Computed values

crystal & space group & functional & formation energy [eV/atom] & measured \\
\hline
phosphoryl trifluoride (POF$_{3}$) & P2$_{1}$/c & r²SCAN+D4 & -2.64 & - \\
tetragonal strontium acetylide & I4/mmm & r²SCAN & -0.14 & formation enthalpy = -0.292 eV/atom (tetragonal, 298 K) \\
CuBaSeF & P4/nmm & HSE06 & -2.23 & - \\
BaNi3P3 & Pm-3n & r²SCAN & -0.72 & - \\
Al$_{4}$Ga$_{5}$As$_{5}$Te$_{6}$ & C2 & r²SCAN & -0.48 & - \\
Mg6Cu16Si7-type Ni$_{16}$Zr$_{6}$Ge$_{7}$ & - & r²SCAN & -0.60 & - \\
CsS & P-62m & r²SCAN & -1.12 & - \\
clinopyroxene CoSrGe$_{2}$O$_{6}$ & - & r²SCAN+U & -2.15 & - \\
ZnLi$_{2}$O$_{2}$ & Pc & r²SCAN & -1.80 & - \\
Au$_{2}$LuLi$_{3}$Ge$_{2}$ & P$\bar{4}$m2 & r²SCAN & -0.56 & - \\
Cs2H17 & Pmm2 & r²SCAN & -0.04 & - \\
ordered K$_{0.5}$Na$_{0.5}$NO$_{3}$ & Cc & r²SCANh & -1.00 & - \\
ZrSnB$_{2}$O$_{6}$ & R$\bar{3}$ & r²SCAN & -2.62 & - \\
SFWO (Sr$_{2}$FeWO$_{6}$) & P1 & r²SCAN+U & -2.60 & - \\
AuRbBr$_{2}$ & R$\bar{3}$m & r²SCAN+rVV10 & -1.02 & - \\
PaCBr & P4/nmm & r²SCAN+rVV10 & -1.12 & - \\
Tl2PtSnS4 & I4/mcm & r²SCAN+rVV10 & -0.48 & - \\
PdCaKSb & Pnma & r²SCAN & -0.75 & - \\
HgTl$_{2}$SiTe$_{4}$ & C222 & r²SCAN+rVV10 & -0.21 & - \\
Re$_{2}$MoSe$_{4}$ & P$\bar{1}$ & r²SCAN & -0.57 & - \\
V$_{2}$CrSbO$_{8}$ & C2/m & HSE06 & -2.20 & - \\
FeLi$_{2}$O$_{3}$ & C2/m & r²SCAN+U & -1.86 & - \\
Ag2ZnSnS4 & I-4 & r²SCAN & -0.50 & - \\
Au$_{2}$SrSi$_{2}$ & I4/mmm & PBE & -0.50 & - \\